- amorphous SiO2 with 4.1 OH/nm², reaction O-[C4H12NSi]* + RuCp2 → O-Ru(C5H5)* + [C4H12NSi]C5H5 (RuCp2 = bis(cyclopentadienyl)ruthenium) at a full inhibitor layer of bis(dimethylamino)dimethylsilane (bound by SiMe2(NMe2)2 + H* → SiC4H12N* + C2H7N; 2.1 per nm²), at a gas pressure of 10 Pa, in a 1.45 nm² simulation cell: transition-state theory on HSE06-D3(BJ)//r2SCAN+rVV10 (remark: not checked against measurements; a higher saddle may lie on the way; from a constrained structure, not a true saddle; one patch of a glass that a learned potential made; the slab has a lower form; with estimated vibrations) log k (base 10, k in s⁻¹) for the surface reaction from the adsorbed state at 250 °C -31.8